Formula & Space group & Method & Result \\
\hline
intermetallic LiMgHgBi & F-43m, #216 & r2SCAN & compression modulus 40 GPa \\
ordered Ba0.5Sr0.5Sb2 & Pm, #6 & r²SCAN+rVV10 & shear modulus 17.5 GPa; Young's modulus of elasticity 45.2 GPa; Poisson ratio (ν) 0.29; mass density 5.87 g/cm3; inverse volume compressibility 34.2 GPa; universal elastic anisotropy (A_U) 1.7 \\
intermetallic La3Zn7Ga4 & C2/m, #12 & r2SCAN & C_abs/V of a small sphere in water (400–700 nm) 13 μm²/μm³; C_abs/V of a small sphere in water (700–1350 nm) 3.7 μm²/μm³ \\
Bi4Te2O16I2Cl2 & Cc, #9 & r2SCAN & ΔH_f -1.0 eV atom⁻¹ \\